First-principles data

- N2O adsorbate on Rh(111) with an existing adlayer of 1.9 C5H4Me per nm², 1.57 nm² of surface per periodic cell: r²SCAN+rVV10//rev-vdW-DF2 (remark: the same calculation in rev-vdW-DF2 missed its lab check on clean surfaces; the slab's lower magnetic state isn't used; the clean surface's cell may differ in width) ΔΔE_ads vs. clean surface (positive = weaker binding) -0.22 eV
- ZrN (zirconium nitride) [Fm-3m], unsupported 2.98-nm-thick nanosheet with (100) faces, made, number of atomic layers: 13, T: 300 K, transport axis: [011]: r2SCAN (remark: not checked against measurements) ballistic conductance per unit width at E − E_F = -0.2 eV 36.7 G₀/nm, ballistic conductance per unit width at E − E_F = -0.1 eV 38.2 G₀/nm, ballistic conductance per unit width at E − E_F = +0.1 eV 39.5 G₀/nm, ballistic conductance per unit width at E − E_F = +0.2 eV 41.1 G₀/nm